Simulation summary

r2SCAN gives cleavage on the (111) plane of BAs (F-43m) (cut between atomic planes 2.07 Å apart, with B outermost on one side and As on the other) (remark: on a k-mesh that may miss the band edges) a calculated band gap at a rigid opening of 1.05 Å of 0.64 eV, a calculated band gap at a rigid opening of 1.4 Å of 0.00 eV, a calculated band gap at a rigid opening of 1.9 Å of 0.00 eV, a calculated band gap at a rigid opening of 2.6 Å of 0.00 eV and a calculated band gap at a rigid opening of 3.6 Å of 0.00 eV.